Calculated properties

K2HgO2(001) with a CaMoO4(001) overlayer was studied in r2SCAN+rVV10, where its ideal work of separation (W_sep) equals 0.521 J/m^2, its minimum distance across the interface d_min equals 2.47 Å and its interface dipole equals 3.05 eV.
MnGa(001) with a Na(100) overlayer was studied in r2SCAN+rVV10, where its ideal work of separation (W_sep) equals 1.21 J/m^2, its minimum distance across the interface d_min equals 2.88 Å and its contact potential equals -2.12 eV.
Pnma YAlO3(001) on Fd-3m La2Zr2O7(110) was studied in r2SCAN+rVV10, where its ideal work of separation (W_sep) equals 1.20 J/m^2, its minimum distance across the interface d_min equals 1.94 Å and its interface dipole equals 0.379 eV.
AlP(110) with a Mo5Si3(110) overlayer was studied in r2SCAN+rVV10 (remark: this method failed a lab check: work of separation), where its ideal work of separation (W_sep) equals 2.26 J/m^2.
Within r2SCAN+rVV10, P21 Te2O5(100) on Pnma PbCl2(001) is found to have an ideal work of separation (W_sep) of 0.475 J/m^2, a minimum distance across the interface d_min of 2.86 Å and an interface dipole of -0.0587 eV.
Within r2SCAN+rVV10, Te3SeO8(001) with a SrTl(110) overlayer (remark: this method failed a lab check: work of separation) is found to have an ideal work of separation (W_sep) of 1.12 J/m^2.
Within r2SCAN+rVV10, BaCu2O2(100) with an Al(111) overlayer (remark: this method failed a lab check: work of separation) is found to have an ideal work of separation (W_sep) of 1.56 J/m^2.
RbLuSe2(10-11) with a NdS(100) overlayer was studied in r2SCAN+rVV10 (remark: this method failed a lab check: work of separation), where its ideal work of separation (W_sep) equals 0.392 J/m^2.
R-3m RbErO2(0001) on P63/mmc BN(0001) was studied in r2SCAN+rVV10, where its ideal work of separation (W_sep) equals 0.193 J/m^2, its minimum distance across the interface d_min equals 3.64 Å and its interface dipole equals -0.0495 eV.
Within r2SCAN+rVV10, cubic HfO2(110) with a BeSiN2(010) overlayer is found to have an ideal work of separation (W_sep) of 2.22 J/m^2, a minimum distance across the interface d_min of 1.60 Å and an interface dipole of 2.38 eV.
MnO(100) with a MgAu(110) overlayer was studied in r2SCAN+rVV10 (remark: this method failed a lab check: work of separation), where its ideal work of separation (W_sep) equals 1.31 J/m^2.
Within r2SCAN+rVV10, CaNb2O4(010) with a NbP(101) overlayer (remark: this method failed a lab check: work of separation) is found to have an ideal work of separation (W_sep) of 1.64 J/m^2.
CsH(100) with a tetragonal GeO2(100) overlayer was studied in r2SCAN+rVV10, where its ideal work of separation (W_sep) equals 0.415 J/m^2, its minimum distance across the interface d_min equals 3.07 Å and its interface dipole equals 2.37 eV.
Within r2SCAN+rVV10, Pmmn Cu3Sn(001) on Immm Nb3B4(001) is found to have an ideal work of separation (W_sep) of 3.20 J/m^2, a minimum distance across the interface d_min of 2.29 Å and a contact potential of 0.551 eV.
TeO3(0001) with a hexagonal BN(0001) overlayer was studied in r2SCAN+rVV10, where its ideal work of separation (W_sep) equals 0.275 J/m^2, its minimum distance across the interface d_min equals 1.70 Å and its interface dipole equals -2.20 eV.
cubic La2O3(110) with an YScO3(001) overlayer was studied in r2SCAN+rVV10, where its ideal work of separation (W_sep) equals 1.41 J/m^2, its minimum distance across the interface d_min equals 2.08 Å and its interface dipole equals 1.45 eV.
TiN(100) with a Rh(100) overlayer was studied in r2SCAN+rVV10, where its ideal work of separation (W_sep) equals 3.00 J/m^2, its minimum distance across the interface d_min equals 2.13 Å and its contact potential equals 2.38 eV.
Within r2SCAN+rVV10, Fd-3m ScNi2(100) on Fm-3m Cs2PbCl6(100) (remark: this method failed a lab check: work of separation) is found to have an ideal work of separation (W_sep) of 0.741 J/m^2.
P42/mnm TaO2(100) on P63/mmc Nb2AlC(0001) was studied in r2SCAN+rVV10, where its ideal work of separation (W_sep) equals 3.01 J/m^2, its minimum distance across the interface d_min equals 2.07 Å and its contact potential equals -0.0853 eV.
cubic ZrO2(110) with a FeP2(001) overlayer, lattice match 2 was studied in r2SCAN+rVV10, where its ideal work of separation (W_sep) equals 1.65 J/m^2, its minimum distance across the interface d_min equals 1.67 Å and its interface dipole equals 1.70 eV.
LaOF(001) with a Mg2NF(001) overlayer was studied in r2SCAN+rVV10, where its ideal work of separation (W_sep) equals 1.20 J/m^2, its minimum distance across the interface d_min equals 1.93 Å and its interface dipole equals -0.968 eV.
Within r2SCAN+rVV10, C2/m HgCdO2(11-1) on F-43m GaAs(110) is found to have an ideal work of separation (W_sep) of 0.930 J/m^2, a minimum distance across the interface d_min of 1.78 Å and an interface dipole of -0.243 eV.
Within r2SCAN+rVV10, 6H SiC(0001)B with a GaS(0001) overlayer is found to have an ideal work of separation (W_sep) of 0.509 J/m^2, a minimum distance across the interface d_min of 2.36 Å and an interface dipole of -0.765 eV.
Within r2SCAN+rVV10, Al4C3(0001) with a MnPS3(001) overlayer is found to have an ideal work of separation (W_sep) of 0.467 J/m^2, a minimum distance across the interface d_min of 2.83 Å and an interface dipole of -0.0736 eV.
Within r2SCAN+rVV10, GaAs(100) with a NaYS2(10-14) overlayer is found to have an ideal work of separation (W_sep) of 0.814 J/m^2, a minimum distance across the interface d_min of 2.49 Å and an interface dipole of -1.31 eV.
Within r2SCAN+rVV10, ZrSi2(001) with a NbIr(101) overlayer is found to have an ideal work of separation (W_sep) of 3.68 J/m^2, a minimum distance across the interface d_min of 2.33 Å and a contact potential of -0.174 eV.
Within r2SCAN+rVV10, SnNb2O6(001) with an AlF3(0001) overlayer is found to have an ideal work of separation (W_sep) of 1.32 J/m^2, a minimum distance across the interface d_min of 1.73 Å and an interface dipole of 2.61 eV.
Within r2SCAN+rVV10, In2Ge2O7(110) with a Pt(110) overlayer (remark: this method failed a lab check: work of separation) is found to have an ideal work of separation (W_sep) of 1.64 J/m^2.
Within r2SCAN+rVV10, cubic TaN(100) with a LaTe(100) overlayer is found to have an ideal work of separation (W_sep) of 1.15 J/m^2, a minimum distance across the interface d_min of 2.51 Å and a contact potential of 0.187 eV.
Within r2SCAN+rVV10, Mg(0001) with an In(110) overlayer, lattice match 4 is found to have an ideal work of separation (W_sep) of 1.11 J/m^2, a minimum distance across the interface d_min of 2.88 Å and a contact potential of 0.214 eV.
Na2O(111) with a LuNbO4(010) overlayer was studied in r2SCAN+rVV10, where its ideal work of separation (W_sep) equals 0.399 J/m^2, its minimum distance across the interface d_min equals 2.37 Å and its interface dipole equals 1.07 eV.
Fd-3m PrMg2(110) on F-43m CdSe(110) was studied in r2SCAN+rVV10 (remark: this method failed a lab check: work of separation), where its ideal work of separation (W_sep) equals 1.70 J/m^2.